- YAl3N4 (Cm), Rh on Y's site, an ordered alloy: r2SCAN meta-GGA (remark: this charge state isn't settled) rhodium Bader net charge at a total defect charge of 0 0.72 e, rhodium Bader net charge at a total defect charge of -2 0.20 e